{"formula": "Mg2SeS", "sg": "P-4m2, tetragonal", "xc": "HSE06 hybrid DFT", "calculated min. direct gap [eV]": 3.86, "calculated energy gap including spin-orbit interaction [eV]": 3.75}
{"formula": "SrAlSiN3", "sg": "P2_1, monoclinic", "xc": "HSE06 hybrid DFT", "calculated min. direct gap [eV]": 4.76}
{"formula": "ZnBeGe2N4", "sg": "I-4", "xc": "HSE06 hybrid DFT", "calculated min. direct gap [eV]": 3.83}
{"formula": "Ag2Ga2Se3S", "sg": "C2", "xc": "HSE06 hybrid DFT", "calculated min. direct gap [eV]": 1.59, "ρ_calc [g cm⁻³]": 5.35, "energy above the lowest-energy combination of other phases [meV per atom]": 3}
{"formula": "double perovskite Sr2InOsO6", "xc": "HSE06 hybrid DFT", "calculated min. direct gap [eV]": 2.55, "ρ_calc [g cm⁻³]": 7.33}
{"formula": "GeSi7", "sg": "R3m, rhombohedral", "xc": "HSE06 hybrid DFT", "calculated min. direct gap [eV]": 1.99}
{"formula": "CaSiTeO6", "sg": "P312, trigonal", "xc": "HSE06 hybrid DFT", "calculated min. direct gap [eV]": 5.74}
{"formula": "SrLaNiRuO6", "sg": "Pc, monoclinic", "xc": "HSE06 hybrid DFT", "calculated min. direct gap [eV]": 2.67}